First-principles data

Formula, Symmetry, Theory, Wavelength of the reflectance dip [nm], Reflectivity at the dip wavelength [%]
Sc6TeSe2S3, "C2/m, #12", r²SCAN, 420, 17
LaNiCuGe2, P4/nmm, r²SCAN, 550, 40
BiO2, "I4_1/amd, #141", r²SCAN, 660, 1
Sc3CoAl3Ge2, "P-62m, #189", r²SCAN, 550, 47
La6AgSe5, C2/m, r2SCAN+rVV10, 520, 15
HfZr2, "Cmcm, #63", r²SCAN, 700, 59
LaPd2BiAs, P4/nmm, r²SCAN, 700, 44
Sc6SnAs2Te3, "C2/m, #12", r²SCAN, 500, 34
Ba3Mg2Au4Zn2, "P-3m1, #164", r²SCAN, 550, 61
CaAgAu4, F-43m, r²SCAN, 530, 53
La2SbP, P4/mmm, r2SCAN+rVV10, 550, 32
HfTiAl, P63/mmc, r²SCAN, 420, 48
KNb4O5F, "P4/mmm, #123", r²SCAN, 450, 23
Y8CTe4S3, "R-3m, #166", r²SCAN, 400, 24
Y3Co2Si7, "Cmmm, #65", r²SCAN, 740, 49
La5BiS4, "I4/mmm, #139", r2SCAN+rVV10, 390, 17
Nd5Ge3C, P63/mcm, r²SCAN, 400, 37
Y2AuAl8, "P4/mmm, #123", r²SCAN, 620, 53
Ca5LaIn6, "Cmmm, #65", r²SCAN, 570, 57
Li2PdBr5, "Cmcm, #63", r2SCAN+rVV10, 390, 11
Ni2IrGa, P4/mmm, r²SCAN, 620, 55
TaRh2Pt, "P4/mmm, #123", r²SCAN, 740, 51
TaVB2, "Amm2, #38", r²SCAN, 470, 44
Y6PtTe3S2, "C2/m, #12", r2SCAN+rVV10, 460, 23
Y3Pd2Zn, "P-3m1, #164", r²SCAN, 400, 27
Y5Cu3, "P4/mmm, #123", r²SCAN, 400, 31
MgHfIrPt, "F-43m, #216", r²SCAN, 480, 31
ScAl2Si, I4/mmm, r²SCAN, 620, 58
WFe4Al, "F-43m, #216", r²SCAN, 600, 55
SrMgPdSi2, "I-4m2, #119", r²SCAN, 740, 37
LaY2Mg, "P4/mmm, #123", r²SCAN, 660, 53
La4IrAu, "P2_1/m, #11", r²SCAN, 450, 42